Computed values

L10 PtHg was studied in r2SCAN, where its net moment equals 0.00 μB per atom. monoclinic NaSr₅GeSe₅ in Pm, No. 6 was studied in r2SCAN, where its volume equals 30.3 Å³ per atom. Within r2SCAN, monoclinic PtIn(101) in C2/m, No. 12 is found to have a surface energy of 1.16 J/m². tetragonal Sc₂MgC in P4/nmm, No. 129 was studied in r2SCAN, where its volume equals 18.4 Å³ per atom. Li10Lu10O19 in Imm2 was studied in r2SCAN, where its energy of formation equals -3.08 eV per atom. tetragonal HfZr₂S in P4₂/n, No. 86 was studied in r2SCAN, where its energy of formation equals -0.82 eV per atom. orthorhombic CrAlSb₂ in Imm2, No. 44 was studied in HSE06+D3, where its density equals 6.39 g/cm³ and its energy above competing phases equals 141 meV/atom. monoclinic Rb₂GdLuO₄ in P2/m, No. 10 was studied in an estimate of Ce³⁺'s light (r2SCAN+U ΔSCF and a learned potential's force constants, scaled to measurement), where its estimated energy of Ce³⁺'s 5d-4f emission equals 1.91 eV.